Computed values

Within Stillinger-Weber (force field), Cd2SSe (space group Cm) is found to have an energy measured from that of the Cm ordering with an unlike-pair fraction of 44% of 0.699 meV per atom. Within GGA-PBEsol, Al2AsSb (space group Cm) (Cm order with 61% unlike pairs) is found to have an energy measured from that of the Cm ordering with an unlike-pair fraction of 44% of -9.586 meV per atom. Within GGA-PBE, CdZn2Te3 (space group Cm) (Cm order with 50% unlike pairs) is found to have an energy measured from that of the Cm ordering with an unlike-pair fraction of 44% of -5.894 meV per atom. Within PET-MAD-S 1.6 (machine-learned potential), SnSi2Ge3 (space group Cm) is found to have an energy measured from that of the Cm ordering with an unlike-pair fraction of 44% of 1.879 meV per atom.